the CdTe–Hg0.6875Zn0.0625Cd0.25Te heterointerface, strained to CdTe (001) was studied in HSE06 with spin–orbit coupling, where its CBO (Hg0.6875Zn0.0625Cd0.25Te − CdTe) equals -0.797 eV, its VBO (CdTe − Hg0.6875Zn0.0625Cd0.25Te) equals -0.341 eV, its computed Eg(CdTe) equals 1.27 eV and its computed Eg(Hg0.6875Zn0.0625Cd0.25Te) equals 0.129 eV. the GaAs–In0.125Al0.25Ga0.625As0.3125P0.6875 heterointerface, strained to GaAs (001) was studied in HSE06 with spin–orbit coupling, where its CBO (In0.125Al0.25Ga0.625As0.3125P0.6875 − GaAs) equals 0.227 eV, its VBO (GaAs − In0.125Al0.25Ga0.625As0.3125P0.6875) equals 0.372 eV, its computed Eg(GaAs) equals 1.30 eV and its computed Eg(In0.125Al0.25Ga0.625As0.3125P0.6875) equals 1.90 eV. the NaTa0.75Nb0.25O3–Ba0.5Ca0.5Sn0.75Ge0.25O3 heterointerface, strained to NaTa0.75Nb0.25O3 (001) was studied in a dielectric-dependent hybrid with spin–orbit coupling (remark: this method failed a lab check: barrier for electrons), where its CBO (Ba0.5Ca0.5Sn0.75Ge0.25O3 − NaTa0.75Nb0.25O3) equals -0.227 eV. the Ge–Si0.3125Ge0.6875 heterointerface, strained to Si (001) was studied in HSE06 with spin–orbit coupling, where its CBO (Si0.3125Ge0.6875 − Ge) equals -0.145 eV, its VBO (Ge − Si0.3125Ge0.6875) equals 0.341 eV, its computed Eg(Ge) equals 0.455 eV and its computed Eg(Si0.3125Ge0.6875) equals 0.651 eV. Within HSE06 with spin–orbit coupling, the In0.125Ga0.875As–In0.3125Al0.0625Ga0.625As heterointerface, strained to In0.125Al0.875As (001) is found to have a CBO (In0.3125Al0.0625Ga0.625As − In0.125Ga0.875As) of -0.0478 eV, a VBO (In0.125Ga0.875As − In0.3125Al0.0625Ga0.625As) of -0.0160 eV, a computed Eg(In0.125Ga0.875As) of 1.02 eV and a computed Eg(In0.3125Al0.0625Ga0.625As) of 0.959 eV. Within HSE06 with spin–orbit coupling, the InP–In0.625Ga0.375As heterointerface, strained to InAs0.125P0.875 (110) is found to have a CBO (In0.625Ga0.375As − InP) of -0.347 eV, a VBO (InP − In0.625Ga0.375As) of -0.452 eV, a computed Eg(InP) of 1.33 eV and a computed Eg(In0.625Ga0.375As) of 0.534 eV. Within HSE06 with spin–orbit coupling, the Si0.15625Ge0.84375–Si heterointerface, strained to Si (001) is found to have a CBO (Si − Si0.15625Ge0.84375) of -0.314 eV, a VBO (Si0.15625Ge0.84375 − Si) of 0.884 eV, a computed Eg(Si0.15625Ge0.84375) of 0.552 eV and a computed Eg(Si) of 1.12 eV. the In0.4375Ga0.5625As–In0.4375Al0.5Ga0.0625As heterointerface, strained to In0.4375Ga0.5625As (001) was studied in HSE06 with spin–orbit coupling, where its CBO (In0.4375Al0.5Ga0.0625As − In0.4375Ga0.5625As) equals 0.480 eV, its VBO (In0.4375Ga0.5625As − In0.4375Al0.5Ga0.0625As) equals 0.272 eV, its computed Eg(In0.4375Ga0.5625As) equals 0.710 eV and its computed Eg(In0.4375Al0.5Ga0.0625As) equals 1.46 eV. Within a dielectric-dependent hybrid with spin–orbit coupling, K0.5Na0.5TaO3/LaSc0.25Lu0.75O3 on BiScO3(001) (remark: this method failed a lab check: barrier for electrons) is found to have a CBO (LaSc0.25Lu0.75O3 − K0.5Na0.5TaO3) of 3.00 eV. Within a dielectric-dependent hybrid with spin–orbit coupling, the β-Al0.25In0.25Ga1.5O3–β-Al0.25Ga1.75O3 heterointerface, strained to β-Al0.25Ga1.75O3 (−201) is found to have a CBO (β-Al0.25Ga1.75O3 − β-Al0.25In0.25Ga1.5O3) of 0.109 eV, a computed Eg(β-Al0.25In0.25Ga1.5O3) of 5.08 eV and a computed Eg(β-Al0.25Ga1.75O3) of 5.31 eV. ZnS0.3125Se0.6875/In0.625Ga0.375P on Ge(110) was studied in HSE06 with spin–orbit coupling (remark: this method failed a lab check: barrier for electrons), where its CBO (In0.625Ga0.375P − ZnS0.3125Se0.6875) equals 0.0127 eV. the Zn0.375Cd0.625Se–Zn0.5625Cd0.3125Mg0.125Se0.375Te0.625 heterointerface, strained to InP (001) was studied in HSE06 with spin–orbit coupling, where its CBO (Zn0.5625Cd0.3125Mg0.125Se0.375Te0.625 − Zn0.375Cd0.625Se) equals 0.647 eV, its VBO (Zn0.375Cd0.625Se − Zn0.5625Cd0.3125Mg0.125Se0.375Te0.625) equals -0.632 eV, its computed Eg(Zn0.375Cd0.625Se) equals 1.62 eV and its computed Eg(Zn0.5625Cd0.3125Mg0.125Se0.375Te0.625) equals 1.63 eV. GaSb/Al0.0625Ga0.9375Sb on GaSb(001) was studied in HSE06 with spin–orbit coupling, where its CBO (Al0.0625Ga0.9375Sb − GaSb) equals 0.0184 eV, its VBO (GaSb − Al0.0625Ga0.9375Sb) equals 0.0323 eV, its computed Eg(GaSb) equals 0.589 eV and its computed Eg(Al0.0625Ga0.9375Sb) equals 0.640 eV. Within HSE06 with spin–orbit coupling, Mg0.0625Cd0.0625Zn0.875O/ZnO on ZnO(0001) is found to have a CBO (ZnO − Mg0.0625Cd0.0625Zn0.875O) of 0.0644 eV, a computed Eg(Mg0.0625Cd0.0625Zn0.875O) of 2.43 eV and a computed Eg(ZnO) of 2.47 eV. Within HSE06 with spin–orbit coupling, In0.25Al0.75P0.875Sb0.125/Ge on Ge(110) (remark: this method failed a lab check: barrier for electrons) is found to have a CBO (Ge − In0.25Al0.75P0.875Sb0.125) of -0.0307 eV. the In0.5625Ga0.4375As–In0.75Ga0.25As0.5P0.5 heterointerface, strained to In0.875Al0.125As (001) was studied in HSE06 with spin–orbit coupling, where its CBO (In0.75Ga0.25As0.5P0.5 − In0.5625Ga0.4375As) equals 0.179 eV, its VBO (In0.5625Ga0.4375As − In0.75Ga0.25As0.5P0.5) equals 0.174 eV, its computed Eg(In0.5625Ga0.4375As) equals 0.329 eV and its computed Eg(In0.75Ga0.25As0.5P0.5) equals 0.682 eV.